{"formula": "C₉H₉F₃N₄O₄", "sg": "P1̄, no. 2", "xc": "hybrid DFT (HSE06)", "calculated least direct gap [eV]": 4.46, "calculated band gap with spin-orbit coupling [eV]": 4.34}
{"formula": "TiBa₂Te₄", "sg": "P2₁/m, no. 11", "xc": "hybrid DFT (HSE06)", "calculated least direct gap [eV]": 1.85, "calculated band gap with spin-orbit coupling [eV]": 1.79, "calculated least direct gap with spin-orbit coupling [eV]": 1.80}
{"formula": "Rb3Ac2US6", "sg": "C2/m", "xc": "hybrid DFT (HSE06)", "calculated least direct gap [eV]": 1.28}
{"formula": "Tl₂SrPo₂", "sg": "R3̄m, no. 166", "xc": "hybrid DFT (HSE06)", "calculated least direct gap [eV]": 1.75, "calculated band gap with spin-orbit coupling [eV]": 0.75, "calculated least direct gap with spin-orbit coupling [eV]": 0.82}
{"formula": "indium niobate", "sg": "Pnc2, no. 30", "xc": "GW (G₀W₀@r2SCAN)", "calculated least direct gap [eV]": 5.21, "quasiparticle weight at valence top": 0.75, "quasiparticle weight at conduction bottom": 0.80, "calculated band gap with spin-orbit coupling [eV]": 5.16, "calculated least direct gap with spin-orbit coupling [eV]": 5.18}
{"formula": "titanium oxysulfate", "sg": "Pnma, no. 62", "xc": "hybrid DFT (HSE06)", "calculated least direct gap [eV]": 3.71, "calculated band gap with spin-orbit coupling [eV]": 3.70}
{"formula": "RaPoI", "sg": "Immm", "xc": "r2SCAN+rVV10", "calculated least direct gap [eV]": 0.90, "calculated band gap with spin-orbit coupling [eV]": 0.15}
{"formula": "K4HI2Cl", "sg": "P2/m", "xc": "hybrid DFT (HSE06)", "calculated least direct gap [eV]": 4.90, "calculated band gap with spin-orbit coupling [eV]": 4.81, "calculated least direct gap with spin-orbit coupling [eV]": 4.90}
{"formula": "CsTlCrO4", "sg": "P21/m", "xc": "hybrid DFT (HSE06)", "calculated least direct gap [eV]": 3.46, "calculated band gap with spin-orbit coupling [eV]": 3.39, "calculated least direct gap with spin-orbit coupling [eV]": 3.39}
{"formula": "CdK₂GeSe₄", "sg": "I4̄, no. 82", "xc": "hybrid DFT (HSE06)", "calculated least direct gap [eV]": 2.49, "calculated band gap with spin-orbit coupling [eV]": 2.46}
{"formula": "C26H39Cl2N2O4Sc", "sg": "C2", "xc": "hybrid DFT (HSE06)", "calculated least direct gap [eV]": 4.27, "calculated band gap with spin-orbit coupling [eV]": 4.26}
{"formula": "NiPtS4", "sg": "P2/m", "xc": "hybrid DFT (HSE06)", "calculated least direct gap [eV]": 0.76, "calculated band gap with spin-orbit coupling [eV]": 0.42, "calculated least direct gap with spin-orbit coupling [eV]": 0.75}
{"formula": "C₉H₁₀BF₄NO₂", "sg": "P1̄, no. 2", "xc": "hybrid DFT (HSE06)", "calculated least direct gap [eV]": 3.73, "calculated band gap with spin-orbit coupling [eV]": 3.65}
{"formula": "HfNiBr₆", "sg": "P3̄1c, no. 163", "xc": "r2SCAN+U+rVV10", "calculated least direct gap [eV]": 2.81, "calculated band gap with spin-orbit coupling [eV]": 2.67}
{"formula": "Tl₂PbCuN₆O₁₂", "sg": "Fmmm, no. 69", "xc": "hybrid DFT (HSE06)", "calculated least direct gap [eV]": 2.34, "calculated band gap with spin-orbit coupling [eV]": 2.17}
{"formula": "Cs₄OCl₂", "sg": "C2/m, no. 12", "xc": "hybrid DFT (HSE06)", "calculated least direct gap [eV]": 3.13, "calculated band gap with spin-orbit coupling [eV]": 2.88}